CuPt8Y3 [Cm], neutral yttrium antisite on the platinum site (site 1 of 4), 36-atom simulation cell; r2SCAN; density of states N(E) averaged over approximately E_F ± 0.4 eV: 0.488 states/eV per atom